Compound  Case  Theory  Remark  Result
the reaction MoO2I2* + H* → MoO2I* + HI* on Mo(110) precovered with 10.7 H per nm²  1.12 nm² cell  harmonic transition-state theory on RPBE//rev-vdW-DF2  it may split as it lands; only an estimate, as no saddle converged; may be too fast, as any rise to the separated fragments isn't counted  base-10 logarithm of the per-site forward rate constant in s⁻¹ at 200 °C and unit coverages -9.5; base-10 logarithm of the per-site forward rate constant in s⁻¹ at 300 °C and unit coverages -5.5; base-10 logarithm of the per-site forward rate constant in s⁻¹ at 400 °C and unit coverages -2.7
the reaction ZnCl* → Zn* + Cl* on Rh(111)  -  harmonic transition-state theory on rev-vdW-DF2  this method missed its lab check on barriers  log10 kf(200 °C) in s⁻¹ 10.1; log10 kf(300 °C) in s⁻¹ 10.4; log10 kf(400 °C) in s⁻¹ 10.6; log10 of the reverse rate constant in s⁻¹ at 300 °C, per site at unit coverages 9.2
bond scission in adsorbed C2H4 to give 2 CH2* on the Al/Rh-terminated surface of RhAl(110)  -  harmonic transition-state theory on r²SCAN+rVV10//rev-vdW-DF2  the same calculation in rev-vdW-DF2 missed its lab check on barriers  log10 kf(200 °C) in s⁻¹ -7.1; log10 kf(300 °C) in s⁻¹ -3.7; log10 kf(400 °C) in s⁻¹ -1.3; log10 of the reverse rate constant in s⁻¹ at 300 °C, per site at unit coverages 7.2; log₁₀ of the surface reaction probability per collision from the gas phase at 300 °C -9.2
reaction Ru(acac)* → Ru(CH3C(O)CHC(CH2)O)* + H* on Ru(10-15)  acac: acetylacetonate  harmonic transition-state theory on RPBE//rev-vdW-DF2  -  log10 kf(200 °C) in s⁻¹ 7.1; log10 kf(300 °C) in s⁻¹ 8.0; log10 kf(400 °C) in s⁻¹ 8.6; log10 of the reverse rate constant in s⁻¹ at 300 °C, per site at unit coverages 3.1
reaction AlCpCl2* → AlCpCl* + Cl* on Al/Ni-terminated NiAl(110)  -  harmonic transition-state theory on optB88-vdW//rev-vdW-DF2  the same calculation in rev-vdW-DF2 missed its lab check on barriers  log10 kf(200 °C) in s⁻¹ 8.8; log10 kf(300 °C) in s⁻¹ 9.5; log10 kf(400 °C) in s⁻¹ 10.0; log10 of the reverse rate constant in s⁻¹ at 300 °C, per site at unit coverages 12.1; log₁₀ of the surface reaction probability per collision from the gas phase at 300 °C 0.0
I atom transfer from adsorbed WI4 to the Si-terminated (112) surface of tetragonal WSi2, leaving WI3*  -  harmonic transition-state theory on r²SCAN+rVV10//rev-vdW-DF2  the same calculation in rev-vdW-DF2 missed its lab check on barriers; the surface itself rearranges  log10 kf(200 °C) in s⁻¹ 11.6; log10 kf(300 °C) in s⁻¹ 11.7; log10 kf(400 °C) in s⁻¹ 11.8; log10 of the reverse rate constant in s⁻¹ at 300 °C, per site at unit coverages -5.9
MoOCl4* + Si* → MoOCl3* + SiCl* on Si-terminated Mo3Si(110)  -  harmonic transition-state theory on optB88-vdW//rev-vdW-DF2  the same calculation in rev-vdW-DF2 missed its lab check on barriers  base-10 logarithm of the per-site forward rate constant in s⁻¹ at 200 °C and unit coverages 5.7; base-10 logarithm of the per-site forward rate constant in s⁻¹ at 300 °C and unit coverages 6.9; base-10 logarithm of the per-site forward rate constant in s⁻¹ at 400 °C and unit coverages 7.8; log10 of the reverse rate constant in s⁻¹ at 300 °C, per site at unit coverages 4.1
reaction Ni(iPr-dad)2* → Ni(iPr-dad)* + iPr-dad* on Si-terminated NiSi2(111)  iPr-dad: 1,4-diisopropyl-1,4-diazabutadiene  harmonic transition-state theory on rev-vdW-DF2  this method missed its lab check on barriers; the path may rise further; only an estimate, as no saddle converged  log10 kf(200 °C) in s⁻¹ 5.2; log10 kf(300 °C) in s⁻¹ 6.5; log10 kf(400 °C) in s⁻¹ 7.4; log10 of the reverse rate constant in s⁻¹ at 300 °C, per site at unit coverages -20.5; log₁₀ of the surface reaction probability per collision from the gas phase at 300 °C -1.6
HCN* → CN* + H* on Ir(111)  -  harmonic transition-state theory on rev-vdW-DF2  this method missed its lab check on barriers  log10 kf(200 °C) in s⁻¹ 3.7; log10 kf(300 °C) in s⁻¹ 5.5; log10 kf(400 °C) in s⁻¹ 6.7; log10 of the reverse rate constant in s⁻¹ at 300 °C, per site at unit coverages 4.4; log₁₀ of the surface reaction probability per collision from the gas phase at 300 °C -0.1
elementary step SiCl3CH2CHCH2* → CH2CHCH2* + SiCl3* on CoSi2(110) with mixed Co/Si termination  -  harmonic transition-state theory on r²SCAN+rVV10//rev-vdW-DF2  the same calculation in rev-vdW-DF2 missed its lab check on barriers; only an estimate, as no saddle converged  log10 kf(200 °C) in s⁻¹ 0.5; log10 kf(300 °C) in s⁻¹ 2.6; log10 kf(400 °C) in s⁻¹ 4.1; log10 of the reverse rate constant in s⁻¹ at 300 °C, per site at unit coverages -2.3; log₁₀ of the surface reaction probability per collision from the gas phase at 300 °C -3.0
surface reaction CNH_ads → NH_ads + C_ads at the Al-terminated (110) surface of Al3Ti  -  harmonic transition-state theory on rev-vdW-DF2  this method missed its lab check on barriers  log10 kf(200 °C) in s⁻¹ 7.9; log10 kf(300 °C) in s⁻¹ 8.8; log10 kf(400 °C) in s⁻¹ 9.4; log10 of the reverse rate constant in s⁻¹ at 300 °C, per site at unit coverages 0.9
surface scission of the Ni–CH3CH(CH3)NC(CH2)NCH(CH3)CH3 bond, Ni(CH3CH(CH3)NC(CH2)NCH(CH3)CH3)* → Ni* + CH3CH(CH3)NC(CH2)NCH(CH3)CH3*, on NiSi(111) with mixed Ni/Si termination  -  harmonic transition-state theory on optB88-vdW//rev-vdW-DF2  the same calculation in rev-vdW-DF2 missed its lab check on barriers  log10 kf(200 °C) in s⁻¹ 5.5; log10 kf(300 °C) in s⁻¹ 6.8; log10 kf(400 °C) in s⁻¹ 7.7; log10 of the reverse rate constant in s⁻¹ at 300 °C, per site at unit coverages 7.4
elementary step SiBr3* → SiBr2* + Br* on Si-terminated MoSi2(10-11) (hexagonal phase)  -  harmonic transition-state theory on RPBE//rev-vdW-DF2  the surface itself rearranges  log10 kf(200 °C) in s⁻¹ 11.8; log10 kf(300 °C) in s⁻¹ 12.0; log10 kf(400 °C) in s⁻¹ 12.1; log10 of the reverse rate constant in s⁻¹ at 300 °C, per site at unit coverages 4.3
reaction cyclo[C(CH3)(Si)CHCHCHCH]* → (MeCp)* + Si* on Si-terminated PtSi(011) (axes b < a < c)  -  harmonic transition-state theory on r²SCAN+rVV10//rev-vdW-DF2  the same calculation in rev-vdW-DF2 missed its lab check on barriers  log10 kf(200 °C) in s⁻¹ 4.5; log10 kf(300 °C) in s⁻¹ 6.3; log10 kf(400 °C) in s⁻¹ 7.6; log10 of the reverse rate constant in s⁻¹ at 300 °C, per site at unit coverages 4.7
reaction Al(iPr-amd)I* → AlI* + iPr-amd* on Al-terminated θ-CuAl2(001)  iPr-amd: N,N'-diisopropylacetamidinate  harmonic transition-state theory on RPBE//rev-vdW-DF2  -  log10 kf(200 °C) in s⁻¹ 10.3; log10 kf(300 °C) in s⁻¹ 10.9; log10 kf(400 °C) in s⁻¹ 11.3; log10 of the reverse rate constant in s⁻¹ at 300 °C, per site at unit coverages 6.0
the reaction AlH2I* → AlH2* + I* on Al/Ir-terminated IrAl(110)  -  harmonic transition-state theory on optB88-vdW//rev-vdW-DF2  the same calculation in rev-vdW-DF2 missed its lab check on barriers; a bond is so stretched that an adsorbate may be little more than its pieces; the barrier may be far too high, as the path may not begin at the reactant's lowest pose; the saddle is mainly another motion than the bond's breaking  log10 kf(200 °C) in s⁻¹ 6.3; log10 kf(300 °C) in s⁻¹ 7.4; log10 kf(400 °C) in s⁻¹ 8.1; log10 of the reverse rate constant in s⁻¹ at 300 °C, per site at unit coverages 7.3
H transfer from adsorbed CH3 to the Si/Ti-terminated C54-TiSi2(131) surface (unit cell with a < b < c) to give CH2* and H*  -  harmonic transition-state theory on optB88-vdW//rev-vdW-DF2  the same calculation in rev-vdW-DF2 missed its lab check on barriers  log10 kf(200 °C) in s⁻¹ 5.1; log10 kf(300 °C) in s⁻¹ 6.4; log10 kf(400 °C) in s⁻¹ 7.4; log10 of the reverse rate constant in s⁻¹ at 300 °C, per site at unit coverages 5.9
the reaction AlH(CH3)2Cl* → AlH(CH3)2* + Cl* on Al-terminated Al3Ta(110)  -  harmonic transition-state theory on rev-vdW-DF2  this method missed its lab check on barriers  log10 kf(200 °C) in s⁻¹ 7.6; log10 kf(300 °C) in s⁻¹ 8.4; log10 kf(400 °C) in s⁻¹ 9.0; log10 of the reverse rate constant in s⁻¹ at 300 °C, per site at unit coverages 7.9
surface decomposition of SiH2OCH3* to SiHOCH3* + H* on the Si termination of NbSi2(10-12)  -  harmonic transition-state theory on r²SCAN+rVV10//rev-vdW-DF2  the same calculation in rev-vdW-DF2 missed its lab check on barriers; the surface itself rearranges  log10 kf(200 °C) in s⁻¹ 9.6; log10 kf(300 °C) in s⁻¹ 10.3; log10 kf(400 °C) in s⁻¹ 10.8; log10 of the reverse rate constant in s⁻¹ at 300 °C, per site at unit coverages 6.7
Co(CO)(NO)* → Co(NO)* + CO* on Co/Si-terminated CoSi(100) with 15.4 Si/nm² preadsorbed  1.17 nm² cell  harmonic transition-state theory on RPBE//rev-vdW-DF2  the surface itself rearranges; the layer rearranges into a higher form than its reference, and a lower one may exist  log10 kf(200 °C) in s⁻¹ 7.6; log10 kf(300 °C) in s⁻¹ 9.0; log10 kf(400 °C) in s⁻¹ 10.0
the reaction CCHNCC* → CCHNC* + C* on Ni(111)  -  harmonic transition-state theory on RPBE//rev-vdW-DF2  -  log10 kf(200 °C) in s⁻¹ -2.1; log10 kf(300 °C) in s⁻¹ 0.4; log10 kf(400 °C) in s⁻¹ 2.3; log10 of the reverse rate constant in s⁻¹ at 300 °C, per site at unit coverages 4.4
bond cleavage in CH2OH* yielding CHOH* and H* on the Mo/N-terminated (001) facet of β-phase Mo2N  -  harmonic transition-state theory on RPBE//rev-vdW-DF2  the program warned about an electronic state  log10 kf(200 °C) in s⁻¹ 5.0; log10 kf(300 °C) in s⁻¹ 6.4; log10 kf(400 °C) in s⁻¹ 7.4; log10 of the reverse rate constant in s⁻¹ at 300 °C, per site at unit coverages 7.3
surface decomposition of SiBr3I* to SiBr3* + I* on the Si termination of TaSi2(10-12)  -  harmonic transition-state theory on RPBE//rev-vdW-DF2  the reactant is unbound in this method, so this means little  log10 kf(200 °C) in s⁻¹ 9.5; log10 kf(300 °C) in s⁻¹ 10.1; log10 kf(400 °C) in s⁻¹ 10.5
reaction Co(EtCp)* + O* → Co* + cyclo[C(CH2CH3)(O)CHCHCHCH]* on Co(0001)  -  harmonic transition-state theory on optB88-vdW//rev-vdW-DF2  the same calculation in rev-vdW-DF2 missed its lab check on barriers; a lower path, on which other bonds change too, may exist  base-10 logarithm of the per-site forward rate constant in s⁻¹ at 200 °C and unit coverages -9.6; base-10 logarithm of the per-site forward rate constant in s⁻¹ at 300 °C and unit coverages -5.8; base-10 logarithm of the per-site forward rate constant in s⁻¹ at 400 °C and unit coverages -3.1; log10 of the reverse rate constant in s⁻¹ at 300 °C, per site at unit coverages 7.3
conversion of Ta(CH3O)3(NH)* to Ta(CH3OH)(CH3O)2N* on N-terminated ε-TaN(10-11)  -  harmonic transition-state theory on r²SCAN+rVV10//rev-vdW-DF2  the same calculation in rev-vdW-DF2 missed its lab check on barriers  log10 kf(200 °C) in s⁻¹ 1.0; log10 kf(300 °C) in s⁻¹ 3.2; log10 kf(400 °C) in s⁻¹ 4.8; base-10 logarithm of the reverse reaction rate constant in s⁻¹ at 300 °C 10.1
elementary step Si3H8* → SiH3SiH2* + SiH3* on the Ru/Si-terminated (110) surface of RuSi in the CsCl structure type  -  harmonic transition-state theory on optB88-vdW//rev-vdW-DF2  the same calculation in rev-vdW-DF2 missed its lab check on barriers; an adsorbate has partly split; the barrier may be too low, as DFT didn't follow the whole path; it probably has a faster way to split  log10 kf(200 °C) in s⁻¹ 2.6; log10 kf(300 °C) in s⁻¹ 4.6; log10 kf(400 °C) in s⁻¹ 5.9
the reaction CH3F* → CH3* + F* on Al-terminated γ-TiAl(110)  -  harmonic transition-state theory on rev-vdW-DF2  this method missed its lab check on barriers; the program warned about an electronic state  log10 kf(200 °C) in s⁻¹ 8.0; log10 kf(300 °C) in s⁻¹ 8.9; log10 kf(400 °C) in s⁻¹ 9.5; log10 of the reverse rate constant in s⁻¹ at 300 °C, per site at unit coverages -6.5; log₁₀ of the surface reaction probability per collision from the gas phase at 300 °C -3.6
CH3CHCH(ads) → CH3CCH(ads) + H(ads) on Si-terminated IrSi(011) (axes b < a < c)  -  harmonic transition-state theory on rev-vdW-DF2  this method missed its lab check on barriers  log10 kf(200 °C) in s⁻¹ 4.4; log10 kf(300 °C) in s⁻¹ 6.0; log10 kf(400 °C) in s⁻¹ 7.1; log10 of the reverse rate constant in s⁻¹ at 300 °C, per site at unit coverages 5.6
dissociation of Al(CH3CH(CH2)CH3)2(Me-amd)* into Al(CH3CH(CH2)CH3)(Me-amd)* and CH3CH(CH2)CH3* on Al/Co-terminated CoAl(110)  Me-amd: N,N'-dimethylacetamidinate  harmonic transition-state theory on r²SCAN+rVV10//rev-vdW-DF2  the same calculation in rev-vdW-DF2 missed its lab check on barriers; the program warned about an electronic state; the saddle has no imaginary mode on a rigid slab; the slab's lower magnetic state isn't used  log10 kf(200 °C) in s⁻¹ 8.7; log10 kf(300 °C) in s⁻¹ 9.3; log10 kf(400 °C) in s⁻¹ 9.8
WCl3* → WCl2* + Cl* on W(110)  -  harmonic transition-state theory on rev-vdW-DF2  this method missed its lab check on barriers; the barrier may be far too high, as the path may not begin at the reactant's lowest pose; further bonds break past the saddle  log10 kf(200 °C) in s⁻¹ 6.8; log10 kf(300 °C) in s⁻¹ 7.9; log10 kf(400 °C) in s⁻¹ 8.6; log10 of the reverse rate constant in s⁻¹ at 300 °C, per site at unit coverages 0.2
the reaction cyclo[CH(SiI2)CHCHCHCH]* → cyclo[CH(SiI)CHCHCHCH]* + I* on Ni-terminated δ-Ni2Si(100) (axes b < a < c)  -  harmonic transition-state theory on optB88-vdW//rev-vdW-DF2  the same calculation in rev-vdW-DF2 missed its lab check on barriers  log10 kf(200 °C) in s⁻¹ 11.6; log10 kf(300 °C) in s⁻¹ 11.7; log10 kf(400 °C) in s⁻¹ 11.8; log10 of the reverse rate constant in s⁻¹ at 300 °C, per site at unit coverages 9.3
elementary step C2H5* → CH3* + CH2* on HfN(100) with mixed Hf/N termination  -  harmonic transition-state theory on r²SCAN+rVV10//rev-vdW-DF2  the same calculation in rev-vdW-DF2 missed its lab check on barriers; the program warned about an electronic state  log10 kf(200 °C) in s⁻¹ -6.3; log10 kf(300 °C) in s⁻¹ -2.9; log10 kf(400 °C) in s⁻¹ -0.5; log10 of the reverse rate constant in s⁻¹ at 300 °C, per site at unit coverages -3.5